First-principles data

Pt₂CsS₃ (R3̄m) was studied in r2SCAN, where its formation energy from the elements equals -0.85 eV/atom. Within PBE+D3(BJ), chalcopyrite AgAlSe2 (I-42d) (+3% biaxial strain in the (110) plane) is found to have a strain energy per atom of 11.43 meV/atom and an average in-plane stress (σxx + σyy)/2 (tensile > 0) of 2.491 GPa. In₂B₂N₃As (Cm) (at 10 gigapascals) was studied in PBE, where its longest center-to-vertex distance in the As coordination polyhedron equals 2.113 Å and its ΔV/V0 equals -7.065 %. Within HSE06@PBE, GaAl2P2As (Cm) (+2% biaxial strain in the (001) plane) is found to have a theoretical minimum vertical band gap of 2.029 eV.